Computed values

Calculations on MoInO4 [Cmmm] with MGGAC (remark: doubtful) yield an average electron effective mass of 1.51 m₀. With r²SCAN+D3(BJ), we obtain for Ta2Al [Cmcm] an enthalpy of formation of -0.2 eV/atom. When Ta2Al (P42/mnm) is measured, the formation enthalpy is -34.2 kJ/mol (298 K, Knudsen effusion mass spectrometry). Calculations on MgHg2Be3S6 [Cm] with DFT (PBEsol) yield a static k value of 11. With r2SCAN meta-GGA, we obtain for Cu2Ni2AsP [P4mm] an enthalpy of formation of -0.2 eV/atom. With r2SCAN meta-GGA, we obtain for SrNbSbO6 [Cm] (remark: doubtful) a hole effective mass (harmonic mean over directions) of 3.976 m₀. With DFT (PBEsol), we obtain for ordered Al0.5In0.5Pt [Cmcm] an average volume per atom of 17 Å³/atom. With r²SCAN+rVV10, we obtain for Mg2OsRuO8 [P2] a density of electronic states g(E) within roughly 0.4 eV on either side of the Fermi level of 0.306 states/eV per atom, an electron spin polarization in an energy window around EF of -26.67 %, a largest single-site spin moment (m_max) of 1.415 Bohr magnetons and a formation energy referenced to the P2/c phases of MgRuO4 and MgOsO4 of -59.07 meV per atom. With r²SCAN+rVV10, we obtain for SrCa2O3 [P-3m1] an average volume per atom of 15 Å³/atom.